With PET-MAD-S 1.6 (machine-learned potential), we obtain for tetragonal AlGaMg (I4mm) a lowest optical phonon at the zone centre (negative if imaginary) of 106.4 cm⁻¹.

With HSE06, we obtain for tetragonal In₅CuY (P4/mmm) a volume of 23.3 Å³ per atom.

With r²SCAN, we obtain for rhombohedral SnCu₂Au₂Sb (R3m) a volume of 20.0 Å³ per atom.

Calculations on monoclinic Ba₂GeS₄ (P2₁/m) with r²SCAN yield an energy of formation of -1.74 eV per atom.

Calculations on trigonal LaCsSe₂O₈ (P-3m1) with BEEF-vdW yield a calculated smallest direct gap of 3.888 eV.

Calculations on rhombohedral Al₃Ga₂PSb₄ (R3m) with r²SCAN+D4 yield a volume of 27.0 Å³ per atom.

Calculations on La6IrO12 (R-3) with GGA-PBEsol yield a calculated band gap of 0.58 eV.

With HSEsol+SOC, we obtain for tetragonal NiPtSi (P4/nmm) a density of states within about 0.4 eV of the Fermi level of 0.087 states/eV per atom.